Simulation summary

Formula	Space group	Theory	Remark	Energy of mixing from SnO2 and VO2 in the P42/mnm structure [meV/atom]
orthorhombic V3SnO8	Immm, orthorhombic	MACE-MPA-0 (machine-learned potential)	doubtful: the cell and its end members may not have kept one structure	16.45